Calculated properties

diamond (Fd-3m) with Tl_C defects at a concentration of 2.8×10²¹ cm⁻³ (site fraction 1.56%) (neutral dopants on a regular lattice, r2SCAN cell of the dopant-free crystal, SOC off) was studied in HSE06 on r2SCAN geometries (remark: not checked against measurements; the valence band edge is ill-defined), where its theoretical band centre of the minority-spin Tl p impurity band in the band gap above the VBM equals 1.32 eV, its theoretical bottom of the minority-spin Tl p level in the gap above the valence band edge equals 0.88 eV, its theoretical upper edge of the minority-spin Tl p in-gap level relative to the VBM equals 1.58 eV, its filling of the minority-spin Tl p level in the gap equals 71 % and its share on Tl of the minority-spin Tl p level in the gap equals 28 %.